WAu₂S₄ (space group P-42m, No. 111), +3% uniaxial deformation along [110] / PBE+D3(BJ) (remark: without LO-TO splitting) / maximum zone-center phonon frequency (no LO-TO splitting): 424 cm^-1
Ti₂VZrSi₄ (space group Pmm2, No. 25) / r²SCAN+rVV10 / average DOS within approximately ±0.2 eV of the Fermi level: 0.497 states/eV per atom
InGa5S6 (space group Cm) / r²SCAN+D3(BJ) / mean distance between the sulfur site and the 3 closest atoms: 2.359 angstrom
MoLa₂N₂O₂ (space group P-6m2, No. 187), 5 GPa / MACE-MPA-0 (machine-learned potential) / atomic volume: 15.7 Å3/atom
ZnCdMg₂O₄ (space group C2/m, No. 12), (100) biaxial strain, ε = +2% / CHGNet 0.3.0 (machine-learned potential) / atomic volume: 11.2 Å3/atom
sodium bismuth disulfide (space group P4/mmm, No. 123) / DFT-PBE / cell parameter a: 4.096 angstrom / cell parameter along the c axis: 5.562 angstrom / crystal density: 5.269 g cm⁻³ / average nearest-neighbor distance: 2.781 angstrom
TiHfSrBaO₆ (space group P4₂/mmc, No. 131) / LAK (remark: doubtful: it includes the strain energy of another functional's geometry) / energy relative to the F-43m ordering: 7.237 meV atom⁻¹
ZnCd₃Cl₈, two-dimensional (2D) nanosheet / HSE06@PBE / calculated minimum direct band gap: 5.637 eV